Computed values

Q: What does MACE-MPA-0 (machine-learned potential) give for a neutral C vacancy in hexagonal WC in P-6m2 (under -3% of biaxial strain in the (0001) plane, 36-atom cell, C-rich)?
A: The defect formation energy is 1.58 eV.

Task: estimate the DFT-r2SCAN result for the V_Nb⁰ defect in ordered Ta₀.₇₅Nb₀.₂₅C in I4/mmm (32-atom supercell, elemental reference states) (remark: doubtful).
Answer: defect formation energy 4.02 eV

Task: estimate the PET-OMat-S (machine-learned potential) result for the V_N⁰ defect in CoC₂N₂S₂ in C2/m (28-atom supercell, elemental reference states) (remark: doubtful: it includes the strain energy of another functional's geometry).
Answer: defect formation energy 1.77 eV

Task: estimate the DFT-PBE result for a neutral Zr vacancy (site 1 of 2) in Zr4MoC5 in R-3m (30-atom cell, from the pure elements).
Answer: defect formation energy 7.24 eV

Task: estimate the rVV10 result for the V_Se⁰ defect (next to 3 Ti) in TiPtSe₄ in P3̄m1 (24-atom supercell, elemental reference states) (remark: doubtful: it includes the strain energy of another functional's geometry).
Answer: defect formation energy 2.66 eV

Task: estimate the DFT-r2SCAN result for the Hᵢ⁰ defect in beta-Co (27-atom supercell, elemental reference states).
Answer: defect formation energy 0.40 eV

Q: What does r2SCAN+rVV10 give for the Co_S⁰ defect (4-fold site) in Co₉S₈ in I4/mmm (in the sulfur-rich limit, using a cell of 34 atoms) (remark: doubtful: it includes the strain energy of another functional's geometry)?
A: The defect formation energy is 5.23 eV.

Task: estimate the r2SCAN+rVV10 result for the V_O⁰ defect (4-fold site) in M'-YTaO₄ (24-atom supercell, elemental reference states).
Answer: defect formation energy 6.48 eV

Q: What does DFT-r2SCAN give for a neutral Sn-on-Cu antisite (site 1 of 3) in AuCu3Sn4 in P2/m (32-atom cell, from the pure elements)?
A: The defect formation energy is 1.06 eV.

Task: estimate the SevenNet-l3i5+D3(BJ) (machine-learned potential) result for the Se_Te⁰ defect (next to 3 In) in ordered In₀.₇₅Ga₀.₂₅Te₀.₅Se₀.₅ in P3m1 (32-atom supercell, elemental reference states).
Answer: defect formation energy -0.53 eV

Task: estimate the PBEsol+D3(BJ) result for a neutral As-on-Al antisite in zinc-blende AlAs in F-43m (32-atom cell, As-rich) (remark: doubtful: it includes the strain energy of another functional's geometry).
Answer: defect formation energy 1.35 eV

Q: What does DFT-PBEsol give for a neutral N interstitial in Cu in Fm-3m (27-atom cell, from the pure elements)?
A: The defect formation energy is 2.06 eV.

Task: estimate the SevenNet-0+D3(BJ) (machine-learned potential) result for the V_Bi⁰ defect (site 2 of 3) in BiSbTe₃ in Cm (40-atom supercell, elemental reference states).
Answer: defect formation energy 1.39 eV

Q: What does DFT (LDA) give for the V_Ga⁰ defect in alpha-Ga₂O₃ (in the oxygen-rich limit, using a cell of 40 atoms) (remark: doubtful: it includes the strain energy of another functional's geometry)?
A: The defect formation energy is 5.00 eV.

Task: estimate the DFT (LDA) result for the Liᵢ⁰ defect in cubic antiperovskite Na₃OCl (40-atom supercell, elemental reference states).
Answer: defect formation energy 1.53 eV

Q: What does MACE-MPA-0 (machine-learned potential) give for the V_B⁰ defect in CsBe₂BO₃F₂ in R32 (36-atom supercell, elemental reference states)?
A: The defect formation energy is 10.76 eV.